- F-exchanged β-Si3N4(0001) (6.0 NH2 and 6.0 NH per nm², 4.0 NH2→F exchanges per nm²), one impact of a neutral 50 eV Ar atom, perpendicular impact, aimed 1.43 Å laterally from a F atom lying 0.2 Å beneath the top and 1.64 Å from a H atom 0.8 Å beneath the top, 0 K slab: RPBE on r²SCAN geometries (remark: not checked against measurements; a longer run might end differently; one trajectory, not a mean) ΔE_lasting = E(relaxed slab with Ar) + E(whatever left it, at rest) − E(untouched slab) − E(free Ar) 9.12 eV
- Si(100)-(2×1), with one Cl on each dimer atom, one impact of a neutral 50 eV Ar atom, incident along the normal, aimed at a point 0.1 Å from the highest atom, which is Cl, on a line that passes 0.10 Å from Cl 1.9 Å above the top and 0.67 Å from Si at the top, slab at 0 K: PBEsol on r²SCAN geometries (remark: not checked against measurements; not converged with the k-mesh; one trajectory, not a mean) residual energy change ΔE (relaxed slab and departed species at rest minus unperturbed slab and free projectile) 8.72 eV
- GaN(0001) covered with ¾ Cl per top-layer Ga, one impact of a neutral 50 eV Ar atom, incident along the normal, on a line that passes 1.65 Å from Cl 1.8 Å above the top and 1.91 Å from Cl 1.8 Å above the top, slab at 0 K: PBEsol on r²SCAN geometries (remark: not checked against measurements; a longer run might end differently; one trajectory, not a mean) residual energy change ΔE (relaxed slab and departed species at rest minus unperturbed slab and free projectile) 9.69 eV
- amorphous Al2O3 (bare surface), one impact of a neutral 15 eV Ar atom, at normal incidence, aim 0.1 Å from the highest Al, passing 0.10 Å from Al 0.5 Å beneath the top and 1.69 Å from O at the top, slab at T = 0 K: r2SCAN (remark: not checked against measurements; one trajectory, not a mean; a learned potential made the glass) residual energy change ΔE (relaxed slab and departed species at rest minus unperturbed slab and free projectile) 0.46 eV
- clean monoclinic HfO2(-111) surface, one impact of a neutral 50 eV Xe atom, perpendicular impact, aimed 0.80 Å laterally from an O atom lying 1.2 Å beneath the top and 1.59 Å from a Hf atom 1.2 Å beneath the top, 0 K slab: r²SCAN+rVV10 on r²SCAN geometries (remark: not checked against measurements; one trajectory, not a mean) residual energy change ΔE (relaxed slab and departed species at rest minus unperturbed slab and free projectile) 6.31 eV